Calculated properties

We ran PET-MAD-S 1.6 (machine-learned potential) on HfTi2ZrO8 (space group Amm2) (remark: doubtful: the cell and its end members may not have kept one structure) and found that its energy relative to the composition-weighted average of Hf3ZrO8 and Ti3ZrO8 in their Amm2 forms is 49.84 meV/atom.